First-principles data

2H-WS2 in P63/mmc, Mo on W's site next to interstitial H, 2H polytype, at the measured lattice, charge +1, Cs symmetry, local vibrational mode: the 2nd highest of 5 by DFT (r2SCAN) → harmonic vibrational wavenumber 1584 cm-1, harmonic wavenumber with deuterium substituted for the hydrogen atom of the defect 1123 cm-1
Sc-doped Rh(111) (one substitutional dopant, site 2.2 Å below the surface) by r2SCAN+rVV10 on rescaled rev-vdW-DF2 geometries (remark: the same calculation in rev-vdW-DF2 missed its lab check on pure metals; the slab may have a lower magnetic state) → Sc-for-Rh substitution energy vs. solid scandium and rhodium -2.65 eV, segregation energy E_seg with respect to the same type of site at a depth of 4.3 Å (negative if this site is favoured) -0.59 eV
gas-phase dissociative electron attachment e⁻ + CrO2(OH)(OiPr) → CrO2(OiPr)⁻ + OH by B2GP-PLYP-D3(BJ)//ωB97X-D3(BJ) (remark: not checked against measurements; the double hybrid and the other functionals disagree) → thermodynamic threshold (T = 0 K) 2.54 eV
the reaction Ir(cyclo[CCHCHCHCH])(CH2CHCHCH2)* → Ir(CH2CHCHCH2)* + cyclo[CCHCHCHCH]* on Ir(111) by harmonic transition-state theory on RPBE//rev-vdW-DF2 (remark: an adsorbate's ring lies on the surface, and has nearly left its metal; the saddle has no imaginary mode on a rigid slab) → log10 of the forward rate constant in s⁻¹ at 200 °C 3.2, log10 of the forward rate constant in s⁻¹ at 300 °C 5.0, log10 of the forward rate constant in s⁻¹ at 400 °C 6.3
surface reaction HCHO* → CH₂* + O* on aluminum-terminated D023-ZrAl₃(110) by harmonic transition-state theory on rev-vdW-DF2 (remark: this method missed its lab check on barriers) → log10 of the forward rate constant in s⁻¹ at 200 °C 7.3, log10 of the forward rate constant in s⁻¹ at 300 °C 8.2, log10 of the forward rate constant in s⁻¹ at 400 °C 8.9, lg(k_rev/s⁻¹) at 300 °C, site-normalised, unit coverages -9.1, log10 of the reactive sticking coefficient at 300 °C 0.0
a-SiO₂ carrying 1.4 free OH nm⁻², reaction Si* + 4 Htfac(g) → Si vacancy holding 4 H + Si(tfac)4(g) (tfac = trifluoroacetylacetonate) at a top Si atom (originally bonded to 4 O), 1.45 nm² cell by rev-vdW-DF2//r2SCAN+rVV10 (remark: r2SCAN+rVV10 missed its lab check on which materials etch; a state may be metastable; another Si also takes a fifth neighbour, which the equation doesn't show; one patch of a glass that a learned potential made; the site is in a strained three-membered ring; the surface is metastable, as it has a lower form) → overall reaction energy per removed atom -1.09 eV
m-phase HfO₂(001) contacted on both sides by TaN(001), O vacancy (2.0 Å into the monoclinic HfO2(001) from the electrode's outer plane; nearest its centre are N at 0.2 Å, Hf at 2.0 Å and Hf at 2.0 Å) in a stack by PBEsol on r2SCAN geometries (remark: atoms' shifts narrowly missed their lab check; one small model of the interface; the stack has a lower, rebuilt form; atoms move off their sites) → initial-state contribution to the defect-induced O 1s binding-energy shift of an atom 3.0 Å from the defect's center -0.01 eV, initial-state contribution to the defect-induced N 1s binding-energy shift of an atom 3.0 Å from the defect's center -0.08 eV, initial-state contribution to the defect-induced N 1s binding-energy shift of an atom 3.2 Å from the defect's center -0.11 eV, initial-state contribution to the defect-induced O 1s binding-energy shift of an atom 3.2 Å from the defect's center -0.15 eV, initial-state contribution to the defect-induced Hf 4f binding-energy shift of an atom 3.3 Å from the defect's center -0.02 eV, initial-state contribution to the defect-induced O 1s binding-energy shift of an atom 3.3 Å from the defect's center -0.09 eV
amorphous ternary oxide containing gallium and zinc in a mole ratio of 1 to 1, O atom (bonded to 2 Ga and 1 Zn at 1.82 to 2.00 Å), defect-free, quenched sample 7 by LAK on r2SCAN geometries (remark: such values missed their lab check; a learned potential made the glass; the sign means little, as η is near 1) → oxygen-17 quadrupolar coupling C_Q -4.05 MHz